DFT results

One impact of a neutral 5 eV Cl atom on monolayer of WS2 (incident along the normal, on a line that passes 0.49 Å from S at the top and 1.42 Å from W 1.6 Å below the top, slab at 0 K, depths below the host's highest atom, negative above it) was studied in r²SCAN molecular dynamics (remark: one trajectory, not a mean), where its instantaneous penetration depth of the projectile at 95.9 fs equals -1.97 Å, its instantaneous penetration depth of the projectile at 115 fs equals -2.59 Å and its instantaneous penetration depth of the projectile at 135.1 fs equals -3.20 Å.
One impact of a neutral 15 eV Ar atom on restructured bare β-Si$_3$N$_4$(0001) surface (at normal incidence, aiming point 0.1 Å from the highest-lying atom (N), impact line 0.10 Å from top N and 1.47 Å from Si 0.6 Å deeper than the top, slab temperature 0 K, depths taken below the host's highest atom, negative above it) was studied in r²SCAN molecular dynamics (remark: one trajectory, not a mean), where its instantaneous penetration depth of the projectile at 111.8 fs equals -1.57 Å, its instantaneous penetration depth of the projectile at 125.8 fs equals -2.10 Å, its instantaneous penetration depth of the projectile at 139.8 fs equals -2.66 Å and its instantaneous penetration depth of the projectile at 153.8 fs equals -3.23 Å.
One impact of a neutral 25 eV Ar atom on CH$_3$/Si(111) at full coverage, one CH$_3$ per surface Si atom (perpendicular incidence, aimed 0.1 Å off the highest Si atom, path 0.96 Å from H (2.3 Å above the top) and 0.99 Å from H (2.3 Å above the top), substrate at 0 K, depths from the host's highest atom, positive downward, negative above) was studied in r²SCAN molecular dynamics (remark: one trajectory, not a mean), where its instantaneous penetration depth of the projectile at 112.8 fs equals -3.20 Å, its instantaneous penetration depth of the projectile at 153.6 fs equals -3.62 Å, its instantaneous penetration depth of the projectile at 194.1 fs equals -4.07 Å, its instantaneous penetration depth of the projectile at 234.5 fs equals -4.54 Å and its instantaneous penetration depth of the projectile at 275.1 fs equals -5.01 Å.
Within r²SCAN molecular dynamics, one impact of a neutral 5 eV O atom on clean TiN(100) surface (normal incidence, aimed 0.1 Å from the highest Ti atom, along a line passing 0.10 Å from Ti 0.2 Å below the top and 0.10 Å from N 2.2 Å below the top, slab at 0 K, depths measured down from the host's highest atom, negative above it) (remark: one trajectory, not a mean) is found to have an instantaneous penetration depth of the projectile at 1.1 fs of -3.01 Å, an instantaneous penetration depth of the projectile at 8.7 fs of -2.38 Å, an instantaneous penetration depth of the projectile at 15.4 fs of -1.74 Å, an instantaneous penetration depth of the projectile at 22.5 fs of -1.18 Å, an instantaneous penetration depth of the projectile at 25.3 fs of -1.30 Å and an instantaneous penetration depth of the projectile at 33.6 fs of -1.96 Å.